Calculated properties

formula & space group & case & functional & remark & result \\
\hline
Ba2Mg4Sn3Ge & P-4m2 & neutral Sn interstitial, 30-atom cell & SOGGA & - & near-Fermi-level density of states (DOS, window half-width ≈ 0.4 eV) 0.262 states/eV per atom \\
Na4Cd4AsP3 & P-43m & - & LDA & - & E_form -0.33 eV atom⁻¹ \\
SrBi2O4 & C2/m & As substituting for O (site 3 of 4), 1 in 16 & DD-r2SCANH & - & computed ε(lowest unoccupied) − ε(highest occupied) 1.741 eV; total spin moment per cell 1 μB; largest local spin magnetic moment μ_spin 0.375 μB \\
CaAu4Cd2 & I4/mmm & Pt substituting for Au, 1 in 16 & PBEsol & - & energy of substitution -0.01 eV \\
Gd5Sb3 & P6_3/mcm & neutral native Sb interstitial (Sb_i), 32-atom cell & r²SCAN & doubtful & total spin moment per cell 154.9 μB \\
CaAg2Si2 & Fmmm & - & r²SCAN & - & near-Fermi-level density of states (DOS, window half-width ≈ 0.4 eV) 0.273 states/eV per atom \\
Mg4Rh8Al3Si & Pm-3m & - & PBEsol & - & Debye temperature ΘD from the average sound velocity 489.3 K \\
Be2ZnCd2SSe4 & Cm & - & PBEsol & - & cell volume per atom 21.4 A^3/atom \\
RuAgO4 & C2/c & - & r²SCAN & - & near-Fermi-level density of states (DOS, window half-width ≈ 0.4 eV) 0.493 states/eV per atom \\
HfIn2 & - & (001) slab, about 13 Å thick, with Ga for the outermost In & rev-vdW-DF2 & - & near-Fermi-level density of states (DOS, window half-width ≈ 0.2 eV) 0.447 states/eV per atom \\
Zr2InN & P2_1/m & C replacing N (CN), 1 in 8 & r²SCAN & - & near-Fermi-level density of states (DOS, window half-width ≈ 0.4 eV) 0.493 states/eV per atom \\
BaCd2 & Imma & (110) surface, 6.6 Å film & HSE12 & doubtful: it includes the strain energy of another functional's geometry & specific surface energy 0.60 J/m² \\